Compound, Space group, System, Functional, m_e* [m_e]
MgZn2Se3, P3m1, on the lattice of MgZn2S3, PBEsol, 0.14